Calculated properties

Formula & Case & Functional & Remark & Work function φ [eV] \\
\hline
molybdenum ditelluride & two-dimensional structure & GGA-PBEsol & - & 4.57 \\
ReSeTe & two-dimensional structure & GGA-PBEsol & - & 3.71 \\
WTe2 & sheet & GGA-PBEsol & - & 4.43 \\
Nb$_{3}$Se$_{4}$ & two-dimensional structure, constrained to the Bi$_{3}$Se$_{4}$ lattice & rSCAN & - & 4.64 \\
HfTaTe$_{4}$ & two-dimensional structure, +3% in-plane biaxial strain & vdW-DF2 & - & 4.74 \\
AlVSe$_{4}$ & two-dimensional structure & r²SCAN & - & 5.60 \\
Sr2CoO2I2 & sheet & GGA-PBEsol & - & 4.71 \\
TiSnTe$_{4}$ & two-dimensional structure & r²SCAN & - & 5.37 \\
YCI & two-dimensional structure, +2.25% uniaxial strain along the shortest lattice vector & r²SCAN & - & 4.37 \\
CeLaTe$_{6}$ & two-dimensional structure & r²SCAN & doubtful & 4.99 \\
niobium diselenide & two-dimensional structure, +1.5% in-plane biaxial strain & LDA & - & 5.82 \\
SnBi$_{2}$Se$_{4}$ & two-dimensional structure & GGA-PBEsol & doubtful & 4.98 \\